Simulation summary

SiHMe3 adsorbed on hydroxylated anatase TiO2(001), with 4.7 terminal OH per nm², 0.78 intact molecules per nm² by r2SCAN+rVV10 (remark: the real surface's reconstruction is left out) => shortest non-bonded adsorbate H to surface Ti distance 2.85 Å